Simulation summary

Task: estimate the r2SCAN+rVV10 result for the reaction CH3S* + H2 → MeSH + H* at a full inhibitor layer of methanethiol (bound by MeSH → CH3S* + ½ H2; 6.1 per nm²) on clean (111) surface of copper (1.48 nm² cell).
Answer: Bader net atomic charge of the reacting S at the saddle point -0.32 e

Task: estimate the r2SCAN+rVV10 result for the reaction C8H17S* → C8H16 + SH* at a full inhibitor layer of 1-octanethiol (bound by OctSH + OH* → C8H17S* + H2O; 4.5 per nm²) on a-Al2O3 with an OH site density of 7.2 sites/nm² (1.11 nm² cell) (remark: one patch of a glass that a learned potential made; the slab has a lower form).
Answer: Bader net atomic charge of the reacting S at the saddle point -1.41 e and Bader net atomic charge of the reacting H at the saddle point 0.23 e